DFT results

Calculations on tetragonal Fe₂Ir₉Zn (P4/mmm, tetragonal) with r2SCAN yield a density of states at the Fermi energy including spin-orbit interaction of 0.88 per eV per atom and an E_coh (SOC) of 5.74 eV per atom.

With r2SCAN+rVV10, we obtain for Li2CaNpTe4 (P2/m) a convex hull distance ΔE_hull of 71 meV/atom, a cohesive energy per atom of 3.85 eV per atom, a crystallographic density D_x of 5.73 g/cm³ and a formation energy per atom including spin-orbit coupling of -1.295 eV per atom.

Calculations on monoclinic RbErP₂O₇ (P2₁/c, monoclinic) with r2SCAN yield a DOS effective mass m_d* of the conduction band of 0.52 m_e, a conduction band effective density of states N_c at 300 K of 9.5e+18 per cm³, an energy offset of the second conduction band from the first of 1.12 eV, a m_h* of 9.8 m_e, a hole density-of-states effective mass of 7.7 m_e and an effective density of states in the valence band at 300 K of 5.4e+20 per cm³.

With r2SCAN, we obtain for monoclinic Cu₂Al₅ (C2/c, monoclinic) a nearest-neighbour Cu–Al distance of 2.40 Å.

With r2SCAN+rVV10 shifted to the HSE06 gap, we obtain for monoclinic C₆H₁₄CuN₂O₆ (P2₁, monoclinic) a refractive index in the long-wavelength limit of 1.61, an optical dielectric constant of 2.61, a refractive index at 589 nm of 1.63, a static electronic birefringence of 0.124, a birefringence (λ = 589 nm) of 0.137 and an Abbe number of 45.

With r2SCAN+rVV10, we obtain for orthorhombic K₂TlHgBr₅ (Cmc2₁, orthorhombic) a heat of formation of -1.21 eV per atom.

With r2SCAN, we obtain for tetragonal Zr₂VPdN (P4/mmm, tetragonal) a magnitude of e²qQ/h at the V site of 14.0 MHz, a V NQR frequency ν_NQR (highest line) of 3.00 MHz, an EFG V_zz (N) of -0.89 ×10²¹ V/m², a N quadrupolar asymmetry parameter η_Q of 0.00, a magnitude of e²qQ/h at the N site of 0.442 MHz and a N NQR frequency ν_NQR (highest line) of 0.331 MHz.

Calculations on monoclinic C₁₉H₁₃BF₂N₂O₂ (Cc, monoclinic) with r2SCAN+rVV10 yield a DOS effective mass m_d* of the conduction band of 8.1 m_e, a conduction band effective density of states N_c at 300 K of 5.8e+20 per cm³, an energy offset of the second conduction band from the first of 0.00 eV, a m_h* of 10 m_e, a hole density-of-states effective mass of 9.6 m_e and an effective density of states in the valence band at 300 K of 7.4e+20 per cm³.

Calculations on tetragonal Mn₅Pd₄Au (P4/mmm, tetragonal) with r2SCAN yield a shear modulus G of 64.4 GPa, a Young's modulus (Y) of 167 GPa, a Poisson's ratio σ of 0.30, a crystallographic density D_x of 9.90 g/cm³, a bulk modulus of elasticity of 135 GPa and a universal elastic anisotropy index of 0.87.

Calculations on orthorhombic Zr₂P (Pnma, orthorhombic) with r2SCAN yield a nearest-neighbour Zr–P distance of 2.65 Å.

With r2SCAN+rVV10, we obtain for orthorhombic C₅H₅Cl₂N₃ (Iba2, orthorhombic) a DOS effective mass m_d* of the conduction band of 8.6 m_e, a conduction band effective density of states N_c at 300 K of 6.3e+20 per cm³, an energy offset of the second conduction band from the first of 0.00 eV, a m_h* of 3.2 m_e, a hole density-of-states effective mass of 4.9 m_e and an effective density of states in the valence band at 300 K of 2.7e+20 per cm³.

Calculations on Mg2Bi (I4/mmm) with r2SCAN yield a ratio of absorption cross-section to particle volume for a small sphere suspended in water at wavelengths of 400 to 700 nm of 11 μm²/μm³ and a ratio of absorption cross-section to particle volume for a small sphere suspended in water at wavelengths of 700 to 1350 nm of 3.0 μm²/μm³.